a tetragonal Ba-La compound Ba8La(100) slab (I4/mmm, no. 139) (12.6 Å film) was studied in r2SCAN meta-GGA, where its surface energy equals 0.40 J/m2. Within r2SCAN+rVV10, monoclinic TaHf2S4Se2 (Cm, no. 8) is found to have a formation energy of -1.38 eV/atom. The (0001) surface of Pd3Au3Ag (P63/m) (11.7 Å film) was studied in HSE06 hybrid DFT (remark: doubtful: it includes the strain energy of another functional's geometry), where its surface energy equals 1.01 J/m2. Within mBEEF, monoclinic Mg8Ru3RhIr2Au2 (Pm, no. 6) (remark: doubtful: it includes the strain energy of another functional's geometry) is found to have a formation energy of -0.28 eV/atom. orthorhombic Sc4CSeS (Imma, no. 74) was studied in mTASK, where its calculated band gap equals 0.00 eV. Neutral C at an interstitial site (C_i) in tetragonal Lu-Fe-Al compound LuFe4Al8 (I4/mmm, no. 139) (26-atom cell, from the pure elements) was studied in vdW-DF2 (remark: doubtful: it includes the strain energy of another functional's geometry), where its formation energy equals 2.01 eV. Within r2SCAN+SOC, a (010)-oriented surface of monoclinic Ca3Pt4Si2 (calcium platinum silicide) (C2/m, no. 12) (8.5 Å film) is found to have a work function of 3.63 eV. A (001) film of Sr2SbBr (about 10 Å thick ({100} on the underlying cubic axes), with P for the outermost Sb) was studied in HSE06 hybrid DFT, where its electron affinity equals 2.03 eV. Within HSE06 hybrid DFT, orthorhombic Ca-Pt-Al compound CaPtAl3 (Fmm2, no. 42) is found to have a density of states within about 0.4 eV of the Fermi level of 0.367 states/eV per atom, a shear modulus (Hill average) of 34.65 GPa, a Young's modulus (Hill average) of 91.32 GPa, a Poisson's ratio (Hill average) of 0.318, a longitudinal speed of sound in a polycrystal of 4.934 km/s and a transverse speed of sound in a polycrystal of 2.550 km/s. an orthorhombic K3H2F(100) slab (Immm, no. 71) (3.9 Å film) was studied in DFT-LDA (remark: doubtful), where its calculated smallest direct gap equals 3.889 eV. Within HSE06 hybrid DFT, a (001)-oriented surface of monoclinic Ti3Nb2C4 (titanium niobium carbide) (C2/m, no. 12) (13.1 Å film) is found to have a calculated band gap of 0.00 eV. Within r2SCAN+rVV10, a tetragonal Y5GeTe4(001) slab (I4/m, no. 87) (6.0 Å film) is found to have a density of states within about 0.2 eV of the Fermi level of 0.515 states/eV per atom.